We ran r²SCAN+rVV10 on manganese zinc antimonide (Mn₂Zn₃Sb₄) [#164] and found that its max. atomic moment is 3.92 Bohr magnetons, its saturation magnetic polarisation J_s is 0.45 T, its modulus of the electron spin polarization P(E_F) is 32 % and its energy of the lowest non-ferromagnetic order relative to the ferromagnetic state is 47 meV per magnetic atom.

We ran r²SCAN+U on LiNiMnRuO6 [R3] and found that its max. atomic moment is 2.60 Bohr magnetons, its saturation magnetic polarisation J_s is 0.48 T and its energy of the lowest non-ferromagnetic order relative to the ferromagnetic state is -105 meV per magnetic atom.

We ran r²SCAN+rVV10 on NdFeTe3 [Cmcm] (remark: 4f moments left out) and found that its max. atomic moment is 3.02 Bohr magnetons, its saturation magnetic polarisation J_s is 0.00 T, its modulus of the electron spin polarization P(E_F) is 0.00 % and its energy of the lowest non-ferromagnetic order relative to the ferromagnetic state is -55 meV per magnetic atom.

When Ru₂SiO₇ [#3] is calculated with r²SCAN+rVV10, the max. atomic moment is 1.07 Bohr magnetons and the saturation magnetic polarisation J_s is 0.00 T.

We ran r²SCAN on MgMn2Pd3 [C2/m] and found that its max. atomic moment is 4.14 Bohr magnetons, its saturation magnetic polarisation J_s is 0.00 T, its modulus of the electron spin polarization P(E_F) is 0.00 % and its energy of the lowest non-ferromagnetic order relative to the ferromagnetic state is -92 meV per magnetic atom.

We ran r²SCAN+U on FeOCl (ferric oxychloride) [#29] and found that its max. atomic moment is 3.74 Bohr magnetons, its saturation magnetic polarisation J_s is 0.00 T and its energy of the lowest non-ferromagnetic order relative to the ferromagnetic state is -192 meV per magnetic atom.

We ran r²SCAN on the Cr-Fe-Al compound CrFe₃Al₈ [#136] (remark: the magnetic order is undecided) and found that its max. atomic moment is 2.87 Bohr magnetons, its saturation magnetic polarisation J_s is 0.07 T and its modulus of the electron spin polarization P(E_F) is 40 %.

When the Mn-Co-Ir compound MnCo₂Ir [#129] is calculated with r²SCAN, the max. atomic moment is 3.48 Bohr magnetons, the saturation magnetic polarisation J_s is 0.00 T, the modulus of the electron spin polarization P(E_F) is 0.00 % and the energy of the lowest non-ferromagnetic order relative to the ferromagnetic state is -69 meV per magnetic atom.